Computed values

Formula, Space group, Case, Theory, Remark, Result
gas-phase reaction Sn(vinyl)Cl3 → SnCl3 + vinyl, -, -, a collision-limit estimate on ωB97M-V//PBE0-D3(BJ), not checked against measurements, "log10 k_∞ (s⁻¹), upper bound, 200 °C -15.1; log10 k_∞ (s⁻¹), upper bound, 300 °C -9.1; log10 k_∞ (s⁻¹), upper bound, 400 °C -4.9"
amorphous HfO2 surface with an OH density of 6.7 nm⁻², -, "reaction [C2H3O2]* + HfCp(NMe2)3 → NMe2* + [C2H3O2]Hf(C5H5)(NMe2)2* (HfCp(NMe2)3 = (cyclopentadienyl)tris(dimethylamido)hafnium) at a full inhibitor layer of acetic acid (bound by AcOH + OH* → C2H3O2* + H2O; 6.7 per nm²), less one molecule per cell,, 1.19 nm² supercell", r2SCAN+rVV10, not checked against measurements; one patch of a glass that a learned potential made, "E_TS relative to the separated reactants 1.65 eV; reaction barrier from the adsorbed state 2.43 eV; final-state energy with products adsorbed, relative to reactants at infinite separation 1.01 eV"
B1-phase AlN with Ca occupying 25% and Ti occupying 25% of cation sites, -, "fully relaxed, single Al24Ca12Ti12N48 SQS", DFT (LDA), the same calculation in r2SCAN+rVV10 missed its lab check, energy relative to the wurtzite phase 61.9 meV per formula unit
H3PO4-promoted Si–N bond cleavage by H2O in aqueous solution at a Si(OH)-NH corner of the silicon nitride model cage Si4(NH)6 (H on the other corners), -, "3 added explicit waters, c(etchant) = 1 mol/L, along the associative path", r2SCAN-D4/SMD//B3LYP-D4, this method missed its lab check, "G_rel of the reactant complex (RC) at 25 °C, with the infinitely separated reactants set to zero -21.8 kJ mol⁻¹; ΔG of TS1 for Si-O bond formation at 25 °C with respect to the separate reactants 8.6 kJ mol⁻¹; ΔG for forming the first intermediate, an adduct, from the separate reactants at 25 °C -38.3 kJ mol⁻¹; relative Gibbs energy of TS2 (hydrogen transfer, 25 °C, separated reactants as zero) -19.0 kJ mol⁻¹; Gibbs free energy of the second intermediate (adduct) relative to the separated reactants at 25 °C -45.1 kJ mol⁻¹; G(TS3, Si-O forming) − G(separated reactants) at 25 °C 7.6 kJ mol⁻¹"
isolated Cl⁰–Os⁰ atom pair, -, for the lowest-energy unrestricted determinant found, scalar-relativistic LDA, unlike r2SCAN's, net number of unpaired electrons at 0.9 Å 1; net number of unpaired electrons at 1.5 Å 1
otherwise clean Si(001)-2×1, -, "reaction Cl* + H* → HCl(g) (recombinative desorption) at facing atoms of two dimer rows (Si-Cl and Si-H), 2.36 nm² cell", transition-state theory on rev-vdW-DF2//r2SCAN+rVV10, "r2SCAN+rVV10 missed its lab check on barriers; a spin crossing wasn't calculated; a state with two lone dangling bonds may have a lower, spin-polarized form; the products lie above the transition state", log10(k/s⁻¹) at 400 °C 0.2; log10(k/s⁻¹) at 600 °C 3.3; log10(k/s⁻¹) at 800 °C 5.3; log10(k/s⁻¹) at 1000 °C 6.6
RuI* → Ru* + I* on Ru(0001), -, -, r2SCAN+rVV10//rev-vdW-DF2, this method puts whole depositions too far uphill; a pose with a barely broken bond is lower, energy of reaction with all species adsorbed separately -0.57 eV
monoclinic HfO2 (P21/c) with uncompensated O vacancies on 6.25% of O sites, -, "no applied stress or strain, modeled with a Hf32O60 cell", r2SCAN+rVV10, -, unit-cell angle β 99.0 degrees; unit-cell volume per cation site 33.93 Å3
the reaction Ti(CH3)Cl3* → Ti(CH2)Cl3* + H* on Si-terminated C54-TiSi2(111), -, -, r2SCAN+rVV10//rev-vdW-DF2, this method puts whole depositions too far uphill, energy of reaction with all species adsorbed separately 0.08 eV
beta-silicon carbide, -, "V_Si defect, 3C polytype, charge -1, spin 3/2, about Td symmetry, nucleus: Si with 4 C at 1.83 to 1.91 Å, 1.83 Å from the atom with the most spin, mean of 12 alike", r2SCAN on HSE06 geometries, the isotropic part lacks core polarization, ²⁹Si isotropic hyperfine coupling constant 8.52 MHz; axial component b of the ²⁹Si hyperfine tensor (A∥ = a + 2b) -0.17 MHz
"InGaZnO4 (amorphous, quench rate = 270 K/ps)", -, "In atom (bonded to 5 O and 1 H; to 6 O without the defect; 2.29 Å from the defect) at an O vacancy holding one H (charge -1; as H on metal; the missing O was bonded to 2 In and 2 Zn; nearest metals Zn at 1.8 Å, In at 2.1 Å, Zn at 2.1 Å, In at 2.4 Å and Ga at 3.3 Å)", HSE06 on r2SCAN geometries, "such values missed their lab check, which had only other elements; a learned potential made the glass; it may ionize in a larger cell; metals trap two of the electrons, and in HSE06 such forms are almost never as stable as charge +1", quadrupole coupling constant C_Q of ¹¹⁵In 298 MHz
MeCp adsorbed on Si-terminated ZrSi2(021) (axes c < a < b), -, -, optB88-vdW//rev-vdW-DF2, the same calculation in rev-vdW-DF2 missed its lab check, ΔE_form (ref. CH4(g) and H2(g)) 5.34 eV
the reaction Cu(hfac)2* + H* → Cu(hfac)* + Hhfac* on Al-terminated θ-CuAl2(001), -, "Hhfac: hexafluoroacetylacetone (enol), hfac: hexafluoroacetylacetonate", rev-vdW-DF2, this method missed its lab check, E_a relative to separately adsorbed reactants 1.21 eV
boron arsenide, "F-43m, No. 216", "slip by 1/6[11-2] on (111), glide set, 2% biaxial tensile strain in the slip plane", HSE06 on r2SCAN geometries, not checked against measurements, "unstable stacking energy, atoms relaxed only perpendicular to the fault plane 2399 mJ/m²; GSFE at full slip (normal relaxation only) 93.5 mJ/m²"
dissociation of adsorbed cyclo[CH2CH2CH2CH2CH2CH] into cyclo[CH2CH2CH2CH2CHCH]* and H* on Ni(111), -, -, rev-vdW-DF2, this method missed its lab check, "E_TS − E_IS, with the adsorbed reactant as initial state 0.37 eV"
*AlH3Br → *AlH2Br + *H over W(110), -, -, optB88-vdW//rev-vdW-DF2, the same calculation in rev-vdW-DF2 missed its lab check, "E_TS − E_IS, with the adsorbed reactant as initial state 0.06 eV"
"Sc,V-codoped polar orthorhombic ZrO2 (Pca2₁) with 6.25% Sc and 6.25% V on the cation sites", -, "zero external stress, one Zr28Sc2V2O64 SQS supercell, one domain, index 1 for the long axis and 3 for the polar axis, pointing along P relative to fluorite", DFT-r2SCAN, not checked against measurements, "d33 -2.5 pm/V; d31 -6.7 pm/V; d32 -3.7 pm/V; d15 -10.8 pm/V; d24 9.0 pm/V; clamped-film piezoelectric coefficient d33,f along c -5.22 pm/V"
gaseous HfF4, -, name: hafnium tetrafluoride, ωB97X-D3(BJ), -, zero point energy (ZPE) 0.214 eV; min. harmonic vib. freq. 163 cm-1; maximum harmonic wavenumber ν̃_max 675 cm-1
N2 on the (101) surface of α-cristobalite SiO2 carrying 4.9 Si–CH3 groups per nm², -, molecularly adsorbed at 0.61 per nm², ωB97M-V//r2SCAN+rVV10, not checked against measurements, adsorption energy (negative if bound) -0.12 eV
six-coordinate site of α-AlF3(01-12), -, "ligand transfer F* + SiCl4 → Cl* + SiFCl3, which hands Cl to a top Al atom (originally bonded to 6 F; already with 2 Cl in place of as many F), 1.92 nm² surface cell", RPBE//r2SCAN+rVV10, not checked against measurements; other bonds change too; the ligand ends on another atom, "net reaction energy including product desorption, relative to the separated reactants 0.70 eV"
gas-phase reaction SnH3(NH2) → SnH2 + NH3, -, -, PBE0-D3(BJ), -, "imaginary frequency of the transition state (absolute value) 1429 cm-1; interatomic distance between tin and hydrogen in the transition state, for the bond that breaks 1.775 Å; interatomic distance between tin and nitrogen in the transition state, for the bond that breaks 2.178 Å; d_TS(N-H), forming bond 1.589 Å"
elementary step *HCO → *CH + *O on the Ni/Si-terminated (010) facet of NiSi in the cell setting with b < a < c, -, -, RPBE//rev-vdW-DF2, not checked against measurements, energy of reaction with all species adsorbed separately -1.07 eV
2H-aluminum nitride, -, "Mn_Al defect, charge state -1, 5 unpaired electrons, free-carrier scattering neglected, directionally averaged", PBEsol (partly with r2SCAN force constants) + T-matrix and Boltzmann transport, the same calculation in r2SCAN missed its lab check on dopants that give free carriers; the defect's scattering is probably a little low; leaves out scattering by the defect's spin or reorientation, defect density required to reduce the lattice thermal conductivity by 10% at 300 K 5.7e+18 cm^-3; defect density required to reduce the lattice thermal conductivity by 50% at 300 K 9.7e+19 cm^-3
cubic gallium arsenide, -, "H_i defect, charge 0, spin 1/2, about C3v symmetry, nucleus: Ga with 1 H at 1.68 Å and 3 As at 2.43 Å, 3.39 Å from the atom with the most spin", r2SCAN on HSE06 geometries, this charge is never the stable one; the isotropic part lacks core polarization; in a test radical the isotropic part was over 25% off the all-electron value, "A_iso(⁶⁹Ga) 978 MHz; b(⁶⁹Ga) (axial hf term, A∥ = a + 2b) 61.6 MHz"